{"compound": "rhombohedral CdUO₄", "system": "element: O, temperature: 1200, vacancies: 2", "method": "PET-OMat corrected by r2SCAN, by classical dynamics", "log ionic conductivity of O (or its upper limit) at 1200 K with 2% of its sites empty [log₁₀ of S/cm]": 0.01}